Simulation summary

titanium vanadium tin oxide (TiV₅Sn₂O₂) (Amm2, no. 38) was studied in optPBE-vdW, where its near-Fermi-level density of states (DOS, window half-width ≈ 0.4 eV) equals 0.782 states/eV per atom.
A neutral Al vacancy (site 1 of 2) in HgAl2S4 (I-4) (35-atom cell) was studied in DFT-r2SCAN, where its average outward displacement of the defect's nearest neighbors equals -0.095 Å and its largest displacement of a host atom equals 0.602 Å.
Within DFT-r2SCAN, Co_Ni (site 2 of 3) in Mg-Hf-Ni compound MgHf₂Ni₉ (C2/m, no. 12) (1-in-27 replacement) (remark: doubtful: it includes the strain energy of another functional's geometry) is found to have an energy of substitution of 0.23 eV.
O substituting for F in LiBiF4 (I41/a) (1 in 16) was studied in DFT-r2SCAN, where its net μ_spin per cell equals 1 Bohr magnetons and its max. atomic spin moment ms equals 0.419 Bohr magnetons.
The (111) facet of Ca-Rh compound Ca₈Rh (Fm-3m, no. 225) (thickness t = 12.7 Å) was studied in r²SCAN+SOC, where its electron work function equals 2.85 eV.
Within HISS, the Sc-Ni-In compound Sc₃Ni₈In (R3m, no. 160) is found to have a near-Fermi-level density of states (DOS, window half-width ≈ 0.4 eV) of 0.499 states/eV per atom.
Within DFT-r2SCAN, Pd2CuAl3 (P-3m1) is found to have a near-Fermi-level density of states (DOS, window half-width ≈ 0.2 eV) of 0.204 states/eV per atom.
Within DFT-HSE06, the (010) facet of vanadium titanium oxide (V₂Ti₂O₇) (C2/m, no. 12) (thickness t = 12.8 Å) (remark: doubtful) is found to have a theoretical bandgap of 0.51 eV.
Within DFT-r2SCAN, a film with its surfaces parallel to the (010) planes of barium tin chloride (Ba₃SnCl₂) (roughly 10 angstroms thick, using the ordered phase's crystallographic axes, outermost barium atoms replaced by calcium) is found to have a valence band maximum below the vacuum level of 3.07 eV.
Within DFT-HSE06, Ni_Mo (site 1 of 2) in beta′-MoO₃ (1-in-8 replacement) is found to have a theoretical largest energy gap near the Fermi level of 1.953 eV, a theoretical gap between the highest occupied and lowest unoccupied levels of 1.953 eV, a net μ_spin per cell of 2 Bohr magnetons and a max. atomic spin moment ms of 0.956 Bohr magnetons. Experiment gives undoped MoO3 (Pnma) a band gap of 2.9 eV.
Within DFT-HSE06, beryllium cadmium sulfide (BeCd₄S₅) (I-4, no. 82) is found to have a theoretical bandgap of 2.62 eV.
Within DFT-HSE06, the (110) facet of W-Mo compound W₄Mo₃ (C2/m, no. 12) (thickness t = 4.3 Å) is found to have a near-Fermi-level density of states (DOS, window half-width ≈ 0.2 eV) of 0.723 states/eV per atom.